Calculated properties

compound & case & theory & remark & Mo 3d5/2 binding energy (referenced to the Fermi level, calibrated to one measured line) [eV] & binding energy offset of the molybdenum 3d5/2 photoemission peak from the substrate's own peak [eV] \\
\hline
bare Mo(110) & surface Mo atom (bonded to 10 Mo, and to C of the adsorbate; level with the adsorbate-free surface's top heavy atom; one of 2 alike) beside intact adsorbed pyridine, coverage 0.89 per nm² & PBEsol ΔSCF on r2SCAN+rVV10 geometries & its lab check passed, but had no case like this & 227.67 & -0.22 \\